r2SCAN+U with the gap of HSE06, with independent particles gives Cu2GaO2(BO3) (space group P21/c) (gap: HSE06, wavelength: 233, period: 94, width: 28, height: 141) a film's refractive index n at 233 nm of 2.22 and a film's extinction coefficient k at 233 nm of 0.49.